HSE06 ΔSCF on r2SCAN geometries gives the (Mg_Al + Si_Al) complex in wurtzite aluminum nitride (charge 0, atom: Mg with 4 N at 2.01 to 2.07 Å, part of the defect) (remark: such values missed their lab check, which had only other elements; the frozen core may make Mg's shifts 10 to 20% too large) a core-level Mg 2p binding-energy shift (relative to Mg on Al's site at charge -1) of 0.65 eV.

HSE06 ΔSCF on r2SCAN geometries predicts that Mg on Al's site next to interstitial Cu in alpha-Al2O3 (R-3c) (charge 0, atom: Mg with 6 O at 1.94 to 2.09 Å, 1 Cu at 2.15 Å and 1 Al at 2.48 Å, part of the defect) (remark: such values missed their lab check, which had only other elements; the frozen core may make Mg's shifts 10 to 20% too large) has a core-level Mg 2p binding-energy shift (relative to Mg on Al's site at charge -1) of 0.48 eV.